- 4H-CGe, point defect Ge_C⁰ (site 1 of 2), 32-atom supercell, C-rich conditions: AM05 (remark: doubtful: it includes the strain energy of another functional's geometry) formation energy E_f 2.36 eV
- tetragonal Al2Hf2Pt (P4/mbm), point defect Vac_Al⁰, 40-atom supercell, elemental reference states: r2SCAN meta-GGA formation energy E_f 2.66 eV
- orthorhombic AsGa3Sb2 (Pmm2), point defect Vac_Ga⁰ (site 3 of 4), 24-atom supercell, elemental reference states: DFT (PBEsol) (remark: doubtful) formation energy E_f 2.25 eV
- orthorhombic AgMg2Y (Cmcm), point defect Ag_Mg⁰, 32-atom supercell, elemental reference states: HSE06 hybrid DFT (remark: doubtful: it includes the strain energy of another functional's geometry) formation energy E_f -0.04 eV
- triclinic CdHg6Te7 (P1), point defect Vac_Hg⁰ (site 2 of 6), 28-atom supercell, elemental reference states: HSE06 hybrid DFT (remark: doubtful: it includes the strain energy of another functional's geometry) formation energy E_f 1.83 eV
- tetragonal MnNbPt14 (P4/mmm), point defect Vac_Pt⁰ (site 5 of 5), 32-atom supercell, elemental reference states: DFT (PBEsol) formation energy E_f 1.57 eV
- Mg3IrCu2 (P-3m1), neutral Mg vacancy (next to 7 Cu, 1 Ir and 6 Mg), 48-atom cell, from the pure elements: mBEEF (remark: doubtful: it includes the strain energy of another functional's geometry) formation energy E_f 1.58 eV
- cubic Co4TaZr (F-43m), point defect Vac_Co⁰, 24-atom supercell, elemental reference states: MACE-MPA-0 (machine-learned potential) formation energy E_f 2.13 eV